First-principles data

LaNiO4 (P-1, #2), under uniaxial strain of +2% in the [001] direction / hybrid DFT (HSE06) (remark: doubtful) / calculated VBM–CBM gap: 2.2 eV
CsSrH2F (P4/mmm, #123) / OFR2 / volume: 22 Å³ per atom
Cu2Co2PtNi (P4/mmm, #123), (001) in-plane biaxial strain of +1%, no out-of-plane cell relaxation / SevenNet-l3i5 (machine-learned potential) / ΔE vs. the undeformed cell: 3.492 meV/atom / average in-plane stress (tensile positive): 4.489 GPa
RbScSe2 (R-3m, #166) / DFT-LDA / electron effective mass: 0.56 m0
KVF2Cl2 (P4/mmm, #123) / DFT (PBEsol) / C13: 17.48 GPa / C33: 83.27 GPa / C44: 16.08 GPa / largest local magnetic moment (spin contribution): 1.587 μ_B / Hill-averaged Poisson ratio: 0.287 / polycrystalline longitudinal elastic wave velocity v_l: 5.658 km s⁻¹
ScMg3AlO6 (R3m, #160) / GAM / one-third of the trace of the high-frequency dielectric tensor: 3.249 / static refractive index n(0) averaged over directions: 1.802 / birefringence (n_e − n_o): -0.098
Y4Ga2Al (R-3m, #166), constrained to the Ca4Ga2Al lattice / r2SCAN+SOC / calculated VBM–CBM gap: 0.0 eV
Ti2Pt2Cu2InAl (P-4m2) / rMS-RPBEl / DOS near E_F (about ±0.2 eV): 0.424 states/eV per atom
RbIn2BiI6 (R3, #146) / DFT (PBEsol) (remark: without LO-TO splitting) / maximum zone-center phonon frequency (no LO-TO splitting): 105 cm^-1
HfTaMo4 (Cmmm) / DFT (r2SCAN) / volume: 17 Å³ per atom
Sr2CaSnTeSe3 (Pm) / DFT (PBEsol) / bulk modulus K: 46 GPa
SrOF (C2/m, #12) / SevenNet-0 (machine-learned potential) / volume: 16 Å³ per atom